YRuPdSi2 (I-4m2) by DFT-r2SCAN -> electronic DOS in a window of about ±0.4 eV centered on the Fermi energy 0.417 states/eV per atom
LaCuHf2N4 (Cmcm), As substituting for N (next to 4 Hf), 1 in 16 by r²SCAN+SOC (remark: doubtful: it includes the strain energy of another functional's geometry) -> substitution energy E_sub 2.65 eV
Co6SiGe2 (P-62m) by PBEsol+DMFT -> largest persistent d-electron local moment in the paramagnet 0.516 μ_B, max. instantaneous d moment 1.478 μ_B
CsHgBiF6 (P312), neutral F vacancy, 27-atom cell by DFT-PBEsol -> cell spin magnetic moment 1 μ_B
Tl2Te (P-3m1) by DFT-r2SCAN -> computed band gap Eg 0.32 eV
sillimanite (Al2SiO5) (Pnma), aluminum-site manganese (6-fold site), 1 in every 8 substituted by PBEsol+DMFT -> largest persistent d-electron local moment in the paramagnet 3.910 μ_B, max. instantaneous d moment 3.983 μ_B
Mg2SSe (Pmmn), (010) surface, 5.3 Å film by DFT-PBEsol -> computed band gap Eg 2.43 eV
1T-NbS2 (P-3m1), O substituting for S, 1 in 18 by HSE06+D3(BJ) (remark: doubtful: it includes the strain energy of another functional's geometry) -> substitution energy E_sub -1.57 eV
Ni7Sn (P-6m2), neutral Ni vacancy (site 3 of 3), 24-atom cell by DFT-PBEsol -> electronic DOS in a window of about ±0.4 eV centered on the Fermi energy 1.436 states/eV per atom, near-EF spin polarization -36.44 %, cell spin magnetic moment 6.691 μ_B, largest local spin magnetic moment μ_spin 0.580 μ_B
TiRhAs (F-43m) by DFT-PBEsol -> harmonic average of the effective mass of holes over crystal directions 0.590 m_e, isotropic shear modulus μ (Hill approximation) 59.99 GPa, VRH Young's modulus 161.4 GPa, elastic constant C11 229.3 GPa, elastic constant C12 145.3 GPa
HfTaNbC3 (P3m1), Si substituting for C (site 5 of 6), 1 in 24 by OFR2 -> electronic DOS in a window of about ±0.4 eV centered on the Fermi energy 0.346 states/eV per atom
ScAuAg(110) (I4mm), 7.4 Å thick by r²SCAN+SOC -> work function φ 4.11 eV